Calculated properties

Calculations on TiTaCu$_{2}$ (P2/m, no. 10) with GGA-PBEsol yield a density of electronic states g(E) within roughly 0.2 eV on either side of the Fermi level of 0.770 states/eV per atom, a Fermi velocity averaged over the Fermi surface of 3.962 10⁵ m/s, a Hill shear modulus of 42.40 GPa, an E$_{Hill}$ of 116.3 GPa, a Poisson's ratio (Voigt–Reuss–Hill average) of 0.371 and a polycrystalline longitudinal sound velocity of 4.494 km/s.

With MVS, we obtain for PdAu2Sn4 (R-3m) (+1% uniaxial strain along [0001]) a density of electronic states g(E) within roughly 0.2 eV on either side of the Fermi level of 0.375 states/eV per atom.

Calculations on Ag$_{2}$PtCuAl$_{2}$ (C2, no. 5) with r²SCAN yield a formation enthalpy of -0.3 eV per atom.

Calculations on Cd$_{5}$ZnSTe$_{5}$ (P3m1, no. 156) with r²SCAN yield a volume of 32 Å3/atom.

Calculations on Ti2WAl (P4/mmm) with SCAN yield a density of electronic states g(E) within roughly 0.4 eV on either side of the Fermi level of 0.628 states/eV per atom.

Calculations on In$_{3}$Ga$_{2}$AsBi$_{4}$ (Imm2, no. 44) (lattice parameters set to In$_{3}$Ga$_{2}$AsSb$_{4}$ values) with r²SCAN yield a density of electronic states g(E) within roughly 0.2 eV on either side of the Fermi level of 0.035 states/eV per atom.

With MS2, we obtain for Tl$_{7}$InS$_{4}$ (P3m1, no. 156) a hole effective mass (harmonic mean over directions) of 0.502 m_0.

Calculations on Sr$_{4}$PtAu (P4/mmm, no. 123) with GGA-PBEsol yield a product of resistivity and electron mean free path in the ab plane of 23.08 10⁻¹⁶ Ω m², a Poisson's ratio (Voigt–Reuss–Hill average) of 0.364, a polycrystalline longitudinal sound velocity of 2.692 km/s, a transverse acoustic velocity v$_{T}$ in polycrystalline form of 1.246 km/s and a θ$_{D}$ from elastic constants of 129.3 K.

Calculations on CaS$_{2}$ (I4/mcm, no. 140) with LDA yield a bulk elastic modulus of 68 GPa.

Calculations on CaH$_{2}$CdO$_{2}$Cl$_{2}$ (P3m1, no. 156) with LDA yield a volume of 14 Å3/atom.

Calculations on InZnGa$_{6}$ (P4/mmm, no. 123) with HSE yield a density of electronic states g(E) within roughly 0.2 eV on either side of the Fermi level of 0.275 states/eV per atom.

With GGA-PBEsol, we obtain for Co$_{4}$PtNi (P6/mmm, no. 191) (at 3 GPa) a magnetic moment per atom of 1.3 μB/atom.

With r2SCAN+SOC, we obtain for MoPt$_{2}$ (Immm, no. 71) (uniaxially strained by -3% along [010]) a density of electronic states g(E) within roughly 0.2 eV on either side of the Fermi level of 0.593 states/eV per atom, a Fermi velocity averaged over the Fermi surface of 5.017 10⁵ m/s, an elastic strain energy of 11.57 meV per atom and a uniaxial stress σ (positive in tension) of -7.921 GPa.

Calculations on chalcopyrite CuAlSe$_{2}$ (I$\bar{4}$2d, no. 122) (ε = +2.25% along [110], all other strain components zero) with GGA-PBEsol (remark: without LO-TO splitting) yield a top zone-centre optical mode of 348 cm⁻¹.

Calculations on HfRu$_{4}$VN$_{6}$ (P3m1, no. 156) with GGA-PBEsol yield a formation enthalpy of -0.1 eV per atom.

Calculations on Zn2Cd4SeTe5 (P3m1) (+3% biaxial strain in the (0001) plane, other dimensions held) with Stillinger-Weber (force field) (remark: without LO-TO splitting) yield a top zone-centre optical mode of 274 cm⁻¹.